Computed values

With DFT-r2SCAN, we obtain for monoclinic Ge4 Pd1 Pt3 [Pm] an electrons per atom (filled shells, Ge 4p) of 2.7 and a band centre from the Fermi level (filled shells, Ge 4p) of -4.54 eV.
With r2SCAN+U, we obtain for orthorhombic Ag2 Ni1 O4 P1 [Pmn21] an electrons per atom (filled shells, O 2p) of 5.1 and a band centre from the Fermi level (filled shells, O 2p) of -5.30 eV.
Calculations on monoclinic Au1 K1 Pa1 Te4 [P21/m] with r2SCAN+rVV10 yield an electrons per atom (filled shells, K 3p) of 6.0, a band centre from the Fermi level (filled shells, K 3p) of -14.79 eV, an electrons per atom (filled shells, Au 5d) of 9.7, a band centre from the Fermi level (filled shells, Au 5d) of -4.80 eV, an electrons per atom (filled shells, Pa 6d) of 2.9 and an electrons per atom (filled shells, Pa 5f) of 1.8.
Calculations on monoclinic Ho1 S6 Tb2 Tl3 [C2/m] with r2SCAN+rVV10 yield an electrons per atom (filled shells, Tl 6s) of 1.9, a band centre from the valence band top (filled shells, Tl 6s) of -4.61 eV, an electrons per atom (filled shells, Tl 6p) of 0.9, an electrons per atom (filled shells, Tb 5d) of 1.8, an electrons per atom (filled shells, Ho 5d) of 1.8 and an electrons per atom (filled shells, S 3p) of 4.7.
With r2SCAN+U, we obtain for triclinic Ag2 Mn3 O14 P4 [P-1] an electrons per atom (filled shells, Ag 4d) of 9.9, a band centre from the valence band top (filled shells, Ag 4d) of -1.65 eV, an electrons per atom (filled shells, Mn 3d) of 5.2, a band centre from the valence band top (filled shells, Mn 3d) of -2.05 eV, an electrons per atom (filled shells, P 3p) of 1.1 and a band centre from the valence band top (filled shells, P 3p) of -6.52 eV.
Calculations on monoclinic Al4 Au3 Cu7 [C2/m] with DFT-r2SCAN yield an electrons per atom (filled shells, Cu 3d) of 9.8, a band centre from the Fermi level (filled shells, Cu 3d) of -3.32 eV, an electrons per atom (filled shells, Au 5d) of 9.6, a band centre from the Fermi level (filled shells, Au 5d) of -5.46 eV, an electrons per atom (filled shells, Al 3p) of 2.6 and a band centre from the Fermi level (filled shells, Al 3p) of -4.11 eV.
With DFT-r2SCAN, we obtain for La2Ni4ZnAs3 [P-4m2] an electrons per atom (filled shells, La 5d) of 2.4, a band centre from the Fermi level (filled shells, La 5d) of -2.92 eV, an electrons per atom (filled shells, La 4f) of 0.2, a band centre from the Fermi level (filled shells, La 4f) of -1.99 eV, an electrons per atom (filled shells, Ni 3d) of 8.9 and a band centre from the Fermi level (filled shells, Ni 3d) of -1.91 eV.
Calculations on orthorhombic Br3 Ca1 K1 [Cmcm] with r2SCAN+rVV10 yield an electrons per atom (filled shells, K 3p) of 6.0, a band centre from the valence band top (filled shells, K 3p) of -11.76 eV, an electrons per atom (filled shells, Br 4p) of 5.8 and a band centre from the valence band top (filled shells, Br 4p) of -1.08 eV.
With r2SCAN+U, we obtain for trigonal Ag1 F6 Ni1 Ru1 [P-31c] an electrons per atom (filled shells, Ag 4d) of 9.9, a band centre from the valence band top (filled shells, Ag 4d) of -1.62 eV, an electrons per atom (filled shells, Ni 3d) of 8.2, a band centre from the valence band top (filled shells, Ni 3d) of -4.05 eV, an electrons per atom (filled shells, Ru 4d) of 6.0 and a band centre from the valence band top (filled shells, Ru 4d) of -2.34 eV.
Calculations on trigonal As2 Ba1 Cu2 Sr1 [P-3m1] with DFT-r2SCAN yield an electrons per atom (filled shells, As 4p) of 4.7 and a band centre from the Fermi level (filled shells, As 4p) of -2.94 eV.
Calculations on La3Bi13Ti12O48 [P1] with DFT-r2SCAN yield an electrons per atom (filled shells, La 5d) of 1.1, a band centre from the valence band top (filled shells, La 5d) of -2.86 eV, an electrons per atom (filled shells, La 4f) of 0.2, a band centre from the valence band top (filled shells, La 4f) of -1.83 eV, an electrons per atom (filled shells, Bi 6s) of 1.8 and a band centre from the valence band top (filled shells, Bi 6s) of -8.08 eV.
With DFT-r2SCAN, we obtain for trigonal Cs1 O8 P2 Sb1 [P-3] an electrons per atom (filled shells, Cs 5p) of 6.0, a band centre from the valence band top (filled shells, Cs 5p) of -5.07 eV, an electrons per atom (filled shells, Sb 5s) of 0.7, a band centre from the valence band top (filled shells, Sb 5s) of -10.13 eV, an electrons per atom (filled shells, Sb 5p) of 1.1 and a band centre from the valence band top (filled shells, Sb 5p) of -6.88 eV.
Calculations on La2TiPt4Si3 [P-4m2] with DFT-r2SCAN yield an electrons per atom (filled shells, La 5d) of 2.3, a band centre from the Fermi level (filled shells, La 5d) of -2.72 eV, an electrons per atom (filled shells, La 4f) of 0.2, a band centre from the Fermi level (filled shells, La 4f) of -2.26 eV, an electrons per atom (filled shells, Ti 3d) of 2.9 and a band centre from the Fermi level (filled shells, Ti 3d) of -2.06 eV.
With DFT-r2SCAN, we obtain for ScFeAl [Imma] an electrons per atom (filled shells, Sc 3d) of 1.9, a band centre from the Fermi level (filled shells, Sc 3d) of -1.61 eV, an electrons per atom (filled shells, Fe 3d) of 6.8, a band centre from the Fermi level (filled shells, Fe 3d) of -2.32 eV, an electrons per atom (filled shells, Al 3p) of 2.7 and a band centre from the Fermi level (filled shells, Al 3p) of -2.90 eV.
Calculations on cubic Ga1 Rh2 Zn1 [Fm-3m] with DFT-r2SCAN yield an electrons per atom (filled shells, Rh 4d) of 8.5, a band centre from the Fermi level (filled shells, Rh 4d) of -2.39 eV, an electrons per atom (filled shells, Zn 3d) of 10, a band centre from the Fermi level (filled shells, Zn 3d) of -7.12 eV, an electrons per atom (filled shells, Ga 4s) of 1.2 and a band centre from the Fermi level (filled shells, Ga 4s) of -7.38 eV.
Calculations on tetragonal Al2 Pd1 Ti1 [P4/mmm] with DFT-r2SCAN yield an electrons per atom (filled shells, Ti 3d) of 3.0, a band centre from the Fermi level (filled shells, Ti 3d) of -1.59 eV, an electrons per atom (filled shells, Pd 4d) of 9.2, a band centre from the Fermi level (filled shells, Pd 4d) of -3.78 eV, an electrons per atom (filled shells, Al 3p) of 2.3 and a band centre from the Fermi level (filled shells, Al 3p) of -3.39 eV.
Calculations on monoclinic N1 Ni4 Pd1 [C2/c] with DFT-r2SCAN yield an electrons per atom (filled shells, Ni 3d) of 8.8, a band centre from the Fermi level (filled shells, Ni 3d) of -1.89 eV, an electrons per atom (filled shells, Pd 4d) of 9.4, a band centre from the Fermi level (filled shells, Pd 4d) of -2.92 eV, an electrons per atom (filled shells, N 2p) of 4.2 and a band centre from the Fermi level (filled shells, N 2p) of -7.42 eV.
Calculations on rhombohedral Se1 Y3 [R-3m] with r2SCAN+rVV10 yield an electrons per atom (filled shells, Y 4d) of 2.0, a band centre from the Fermi level (filled shells, Y 4d) of -1.56 eV, an electrons per atom (filled shells, Se 4p) of 4.6 and a band centre from the Fermi level (filled shells, Se 4p) of -4.72 eV.
With DFT-r2SCAN, we obtain for monoclinic Ge3 Rh4 Sb1 [Pm] an electrons per atom (filled shells, Sb 5s) of 1.5, a band centre from the Fermi level (filled shells, Sb 5s) of -10.16 eV, an electrons per atom (filled shells, Sb 5p) of 3.1 and a band centre from the Fermi level (filled shells, Sb 5p) of -4.15 eV.
With DFT-r2SCAN, we obtain for monoclinic Cu1 Ga3 Zr2 [Cm] an electrons per atom (filled shells, Ga 4p) of 2.4 and a band centre from the Fermi level (filled shells, Ga 4p) of -3.23 eV.
With DFT-r2SCAN, we obtain for monoclinic P4 Ti1 W3 [Pm] an electrons per atom (filled shells, Ti 3d) of 3.0, a band centre from the Fermi level (filled shells, Ti 3d) of -2.62 eV, an electrons per atom (filled shells, W 5d) of 5.2, a band centre from the Fermi level (filled shells, W 5d) of -3.53 eV, an electrons per atom (filled shells, P 3p) of 3.6 and a band centre from the Fermi level (filled shells, P 3p) of -4.81 eV.
With DFT-r2SCAN, we obtain for hexagonal Ag1 Ga3 Pd5 [P63/mcm] an electrons per atom (filled shells, Ga 4p) of 2.1 and a band centre from the Fermi level (filled shells, Ga 4p) of -3.78 eV.
With r2SCAN+rVV10, we obtain for rhombohedral Ge1 Si3 Te4 Y8 [R-3m] an electrons per atom (filled shells, Si 3p) of 3.3, a band centre from the Fermi level (filled shells, Si 3p) of -1.29 eV, an electrons per atom (filled shells, Te 5s) of 1.7, a band centre from the Fermi level (filled shells, Te 5s) of -11.70 eV, an electrons per atom (filled shells, Te 5p) of 4.6 and a band centre from the Fermi level (filled shells, Te 5p) of -3.34 eV.
Calculations on triclinic F6 I5 Sb1 [P-1] with r2SCAN+rVV10 yield an electrons per atom (filled shells, Sb 5s) of 0.6, a band centre from the valence band top (filled shells, Sb 5s) of -9.66 eV, an electrons per atom (filled shells, Sb 5p) of 0.8, a band centre from the valence band top (filled shells, Sb 5p) of -6.49 eV, an electrons per atom (filled shells, I 5p) of 4.7 and a band centre from the valence band top (filled shells, I 5p) of -2.18 eV.